First-principles data

crystal  symmetry  system  experimental value  method  remark  electron affinity [eV]
GeSn₂N₄  P2₁/m, No. 11  (010)-oriented surface, t_film = 6.6 Å  -  DFT (PBEsol)  -  5.48
θ-Al2O3  C2/m  (100) surface, 11.4 Å film  Al2O3 (phase not stated): electron affinity = 1.92 eV  HSE06@PBE  -  1.88
In3P2Sb  I-4m2  (100) surface, 4.3 Å film  -  PW91  -  3.68
GeSiN₂O  Cc, No. 9  (010)-oriented surface, t_film = 8.5 Å  -  DFT (PBEsol)  -  4.25
wurtzite BeO  -  (101̄0)-oriented surface, t_film = 11.7 Å  BeO (P63mc): electron affinity = 1.5 eV  DFT (PBEsol)  -  1.33
HfTiO₄  P2₁/m, No. 11  (010)-oriented surface, t_film = 3.8 Å  -  hybrid DFT (HSE06)  -  2.87
tetragonal SiS₂  I4̄2d, No. 122  (110)-oriented surface, t_film = 9.7 Å  -  DFT-LDA  -  4.51
InGaSeTe  P3m1  sheet, 2 layers  -  DFT-LDA  doubtful  4.39